Task: estimate the r2SCAN result for MoIr5RhGa in Pmmm.
Answer: polycrystalline transverse sound velocity 3.105 km/s and θ_D from elastic constants 424.6 K